| compound | space group | case | theory | result |
|---|---|---|---|---|
| orthorhombic BaSi2 | - | Se(Si) center (site 3 of 3), substitution level 1/16 | HSE | lattice constant a 9.023 Å; lattice constant b 6.851 Å; lattice constant c 11.61 Å; mean distance from the doped site to its 3 nearest neighbours 2.885 Å; change in volume per atom 2.161 % |
| Pd7CuP2 | Fmmm | - | r²SCAN | lattice constant a 5.545 Å; lattice constant b 5.547 Å; lattice constant c 19.21 Å |
| Sr2CaP2O8 | R-3m | - | r²SCAN | lattice constant a 5.348 Å; lattice constant c 19.52 Å |
| LaY3Hf4O14 | R-3m | - | r²SCAN | lattice constant a 7.439 Å; lattice constant c 18.20 Å; density 7.674 g/cm³; mean distance to the nearest neighbour 2.119 Å; mean distance from Hf to its 6 nearest neighbours 2.064 Å |
| Ti2Ag | I4/mmm | Cd(Ti) center, 5.56% Cd-doped | r²SCAN | lattice constant a 2.932 Å; lattice constant c 12.00 Å; mean distance from the doped site to its 12 nearest neighbours 2.906 Å; change in volume per atom 0.601 % |
| ZrWC2 | P3 | - | r²SCAN | lattice constant a 5.382 Å; lattice constant c 5.999 Å |
| TiMo2RuN4 | P-3m1 | - | r²SCAN | lattice constant a 2.864 Å; lattice constant c 11.11 Å |
| BaCa2ZnSe4 | Cmcm | Lu substituting for Ba, 16.7% Lu | r²SCAN | lattice constant a 4.218 Å; lattice constant b 14.09 Å; lattice constant c 14.51 Å; mean distance from the doped site to its 6 nearest neighbours 2.986 Å; change in volume per atom -1.621 % |
| D022 VAl3 | - | Cr(V) center, 20% Cr-doped | GGA-PBEsol | lattice constant a 3.737 Å; lattice constant c 8.204 Å; mean distance from the doped site to its 12 nearest neighbours 2.723 Å; change in volume per atom -0.682 % |
| YLuO3 | Cm | Ti(Lu) center (site 2 of 3), substitution level 1/6 | HSE | lattice constant a 13.80 Å; lattice constant b 3.424 Å; lattice constant c 8.428 Å; mean distance from the doped site to its 6 nearest neighbours 2.157 Å; change in volume per atom -1.608 % |
| Ti8TaW27 | P3m1 | - | r²SCAN | lattice constant a 8.975 Å; lattice constant c 8.190 Å |
| ordered InP0.5As0.25Sb0.25 | P3m1 | Zn(In) center (next to 3 P and 1 Sb), substitution level 1/16 | r²SCAN | lattice constant a 4.265 Å; lattice constant c 14.27 Å; mean distance from the doped site to its 4 nearest neighbours 2.517 Å; change in volume per atom -2.025 % |